DFT results

[HSE06 hybrid DFT] orthorhombic germanium(II) selenide, ruthenium interstitial (Ru_i), chemical potentials referenced to the elemental phases (remark: a lower state may be missing; a hybrid suits this metal reservoir poorly; not checked against measurements): defect formation energy E^f for a mid-gap Fermi level = 0.91 eV, most stable charge state with the Fermi level at midgap = 0.00 e, defect formation energy of the +2 charge state for EF at the valence band edge = -0.32 eV, defect formation energy of the 0 charge state for EF at the valence band edge = 0.91 eV, defect formation energy of the -1 charge state for EF at the valence band edge = 1.74 eV, defect formation energy of the -2 charge state for EF at the valence band edge = 2.65 eV
[r²SCAN+rVV10 with HSE06 band edges] 2H-WS2 in P63/mmc, Zn on W's site, with the pure elements as reservoirs (remark: a lower state may be missing; not checked against measurements): defect formation energy E^f for a mid-gap Fermi level = 4.62 eV, most stable charge state with the Fermi level at midgap = -1 e
[rev-vdW-DF2 with HSE06 band edges] quartz (silicon(IV) oxide) in No. 154, phosphorus at the silicon position (P_Si), chemical potentials referenced to the elemental phases (remark: not checked against measurements): defect formation energy E^f for a mid-gap Fermi level = 2.89 eV, most stable charge state with the Fermi level at midgap = 1 e
[rev-vdW-DF2 with HSE06 band edges] cubic yttrium sesquioxide in No. 206, tantalum interstitial (Ta_i), chemical potentials referenced to the elemental phases (remark: a lower state may be missing; an unsure finite-size correction; not checked against measurements): defect formation energy E^f for a mid-gap Fermi level = 3.18 eV, most stable charge state with the Fermi level at midgap = 4 e
[r²SCAN with HSE06 band edges] beta-moly disilicide, antimony at the silicon position (Sb_Si), chemical potentials referenced to the elemental phases (remark: an unsure finite-size correction; not checked against measurements): defect formation energy E^f for a mid-gap Fermi level = 2.97 eV, most stable charge state with the Fermi level at midgap = 1 e
[r²SCAN with HSE06 band edges] β-gallium sesquioxide, lanthanum at the gallium position (La_Ga), 4i Wyckoff site, 6 O neighbours, mean distance 2.00 Å, chemical potentials set to the elemental phases (remark: not converged with the cell's size; not checked against measurements): defect formation energy E^f for a mid-gap Fermi level = -1.91 eV, most stable charge state with the Fermi level at midgap = 0.00 e
[rev-vdW-DF2 with HSE06 band edges] tetragonal barium metatitanate in No. 99, chromium interstitial (Cr_i), chemical potentials referenced to the elemental phases (remark: the perfect host is probably unstable at 0 K; a lower state may be missing; not checked against measurements): defect formation energy E^f for a mid-gap Fermi level = 0.96 eV, most stable charge state with the Fermi level at midgap = 3 e
[HSE06 hybrid DFT] ZrSiO4 in I41/amd, La on Si's site, with the pure elements as reservoirs (remark: a hybrid suits this metal reservoir poorly; not checked against measurements): defect formation energy E^f for a mid-gap Fermi level = 4.40 eV, most stable charge state with the Fermi level at midgap = -1 e, defect formation energy of the +3 charge state for EF at the valence band edge = 2.19 eV, defect formation energy of the +2 charge state for EF at the valence band edge = 2.82 eV, defect formation energy of the +1 charge state for EF at the valence band edge = 3.49 eV, defect formation energy of the -1 charge state for EF at the valence band edge = 7.63 eV
[rev-vdW-DF2 with HSE06 band edges] rhombohedral Sb2Te3 in R-3m, interstitial Si, with the pure elements as reservoirs (remark: an unsure finite-size correction; a lower state may be missing; not checked against measurements): defect formation energy E^f for a mid-gap Fermi level = 1.71 eV, most stable charge state with the Fermi level at midgap = 2 e
[rev-vdW-DF2 with HSE06 band edges] alpha-diarsenic tritelluride, oxygen at the tellurium position (O_Te), 4i Wyckoff site, 3 As neighbours, mean distance 2.82 Å, chemical potentials set to the elemental phases (remark: a lower state may be missing; not checked against measurements): defect formation energy E^f for a mid-gap Fermi level = -1.13 eV, most stable charge state with the Fermi level at midgap = 0.00 e
[r²SCAN with HSE06 band edges] monoclinic zirconium(IV) oxide, gold interstitial (Au_i), chemical potentials referenced to the elemental phases (remark: a lower state may be missing; not checked against measurements): defect formation energy E^f for a mid-gap Fermi level = 5.16 eV, most stable charge state with the Fermi level at midgap = 1 e
[r²SCAN with HSE06 band edges] ordered Hf0.5Zr0.5O2 in No. 2, sulfur at the oxygen position (S_O), chemically ordered alloy, 2i lattice site, neighbour shell of 1 Hf, 2 Zr and 1 O with mean radius 2.20 Å, atoms exchanged with the pure elemental phases (remark: not checked against measurements): defect formation energy E^f for a mid-gap Fermi level = 5.06 eV, most stable charge state with the Fermi level at midgap = 0.00 e